DFT results

Q: What does PBEsol give for the Ru-In compound Ru$_7$In$_3$ [C2/m]?
A: The Debye temperature derived from elastic moduli is 295.9 K.

Task: estimate the PBEsol result for the Co-Pd-Ni compound CoPdNi$_4$ [C2/m] (-3% uniaxial strain along [100]).
Answer: atomic volume 11.1 Å3/atom